Computed values

- Fe5Si (P-3m1), (0001) surface, ending in Fe over Fe and Fe: r2SCAN work function 3.9 eV
- La6P2Te3S (C2/m), (100) surface, ending in La over TeS: r²SCAN+rVV10 work function 2.5 eV
- GdRh3B2(10-10) surface (P6/mmm, no. 191), top layer GdRh, then B: r2SCAN work function 4.1 eV
- ScTi9N9 (P-1), (001) surface, ending in N over 2 Ti: r2SCAN work function 3.8 eV
- ScRuGa(110) surface (Imma, no. 74), top layer half a layer of RuGa, then Sc: r2SCAN work function 3.9 eV
- HfCo3B2(10-10) surface (P6/mmm, no. 191), top layer B, then 2 Co: r2SCAN work function 5.3 eV
- LaOs4B4(100) surface (P42/n, no. 86), top layer B, then B and Os: r2SCAN work function 5.0 eV
- HfNb5C4(001) surface (C2/m, no. 12), top layer Nb, then C and Nb: r2SCAN work function 4.0 eV
- PtSi3P2(014) surface (P1, no. 1), top layer Si0.5P0.5 (out of PtSi3P2), then PtSi3P2: r2SCAN work function 5.1 eV
- Ti3AlC2 MAX phase(10-12) surface, top layer half a layer of Al2C2, then Ti: r2SCAN work function 4.5 eV
- Sn2TaNbS4(10-11) surface (P-6m2, no. 187), top layer Nb, then Sn and S: r2SCAN work function 3.9 eV
- Li2IrSi3 (P63/mmc), (10-11) surface, ending in Li (out of LiSi) over 2 Si, Ir, 2 Si, Li, LiSi and Ir: r2SCAN work function 3.9 eV